Computed values

Sn4S5TeSe2 (space group Cm)
functional: SCAN
remark: doubtful: it includes the strain energy of another functional's geometry
formation energy from the elements: -0.35 eV/atom

pyrite-type SnO2 (space group Pa-3, #205)
functional: DFT (PBE)
formation energy from the elements: -1.51 eV/atom
experiment: SnO2 (rutile, P42/mnm): formation enthalpy = -580 kJ/mol, or -2 eV/atom

ordered In0.4Ga0.2Al0.4P (space group Cm, #8)
functional: DFT (PBE)
formation energy from the elements: -0.41 eV/atom

ordered In0.8Al0.2P (space group R3m, #160)
functional: PBE+D4
formation energy from the elements: -0.29 eV/atom

AlInGaSb3 (space group P1, #1)
functional: DFT (r2SCAN)
formation energy from the elements: -0.23 eV/atom

Nb3Co3Ni5 (space group Cm, #8)
functional: DFT (PBE)
formation energy from the elements: -0.20 eV/atom

SnPtS2Se2 (space group Pm), sheet, 1 layer
functional: DFT (LDA)
remark: doubtful: it includes the strain energy of another functional's geometry
formation energy from the elements: -0.39 eV/atom

TaSnSe4 (space group P2/m, #10)
functional: DFT (r2SCAN)
remark: doubtful: it includes the strain energy of another functional's geometry
formation energy from the elements: -0.63 eV/atom

CaMg7O2F12 (space group Pm)
functional: DFT (LDA)
remark: doubtful: the cell isn't fully relaxed
formation energy from the elements: -3.53 eV/atom

AlSe (space group C2/m), sheet, 1 layer
functional: SevenNet-l3i5+D3(BJ) (machine-learned potential)
formation energy from the elements: -0.51 eV/atom

Cu4SO (space group P-43m)
functional: DFT (PBE)
formation energy from the elements: -0.25 eV/atom

V2CoNiSiGe (space group I2_12_12_1, #24)
functional: DFT (r2SCAN)
remark: doubtful: it includes the strain energy of another functional's geometry
formation energy from the elements: -0.38 eV/atom

In2GaAlO6 (space group Cm)
functional: DFT (PBE)
formation energy from the elements: -1.89 eV/atom

In3PAsSb (space group P3m1, #156)
functional: SevenNet-l3i5 (machine-learned potential)
formation energy from the elements: -0.16 eV/atom

ordered Cd0.75Hg0.25S0.25Te0.75 (space group R3m, #160)
functional: DFT (PBEsol)
formation energy from the elements: -0.35 eV/atom

K4Ag2NbVS8 (space group F222, #22)
functional: revPBE
remark: doubtful: it includes the strain energy of another functional's geometry
formation energy from the elements: -0.95 eV/atom

Ga4AlP2N3 (space group Cm, #8)
functional: DFT (PBE)
formation energy from the elements: -0.37 eV/atom

PdPtGeSi (space group Pmn2_1, #31)
functional: PET-MAD-S 1.6 (machine-learned potential)
formation energy from the elements: -0.54 eV/atom

ordered Sn0.5Si0.25Ge0.25SSe (space group C2, #5)
functional: DFT (PBEsol)
formation energy from the elements: -0.36 eV/atom

SnTiO4 (space group Pmmm, #47)
functional: MACE-MPA-0 (machine-learned potential)
formation energy from the elements: -2.47 eV/atom

Pd3PtSe8 (space group R-3, #148)
functional: DFT (PBE)
remark: doubtful: it includes the strain energy of another functional's geometry
formation energy from the elements: -0.21 eV/atom

Fe2Co3Ni3 (space group Pmmm)
functional: PET-OMat-S (machine-learned potential)
formation energy from the elements: -0.05 eV/atom

Pb9Cd3Se4S2Te6 (space group C2/m, #12)
functional: DFT (r2SCAN)
formation energy from the elements: -0.56 eV/atom

ZrMo2S6 (space group Cm, #8)
functional: SCAN
remark: doubtful: it includes the strain energy of another functional's geometry
formation energy from the elements: -1.08 eV/atom

GeSi2N4 (space group P2_1/m, #11)
functional: DFT (PBEsol)
remark: doubtful
formation energy from the elements: -0.90 eV/atom

Ga2InAsSb2 (space group I-4m2)
functional: DFT (PBEsol)
formation energy from the elements: 0.05 eV/atom

BiSb (space group R3m, #160)
functional: LAK
remark: doubtful: it includes the strain energy of another functional's geometry
formation energy from the elements: 0.05 eV/atom

Si3SnGe2 (space group Cm, #8)
functional: DFT (PBE)
formation energy from the elements: 0.09 eV/atom

PbS (space group P6_3mc, #186)
functional: revPBE
formation energy from the elements: -0.54 eV/atom
experiment: PbS (Fm-3m): formation enthalpy = -100.4 kJ/mol, or -0.5203 eV/atom (298 K)

Sc4Al3Cu (space group Im-3m)
functional: PW91
remark: doubtful: it includes the strain energy of another functional's geometry
formation energy from the elements: -0.40 eV/atom

V2HfTa2C5 (space group Imm2)
functional: MACE-MPA-0 (machine-learned potential)
formation energy from the elements: -0.63 eV/atom

ScAlSb2 (space group R3m, #160)
functional: DFT (PBE)
formation energy from the elements: -0.26 eV/atom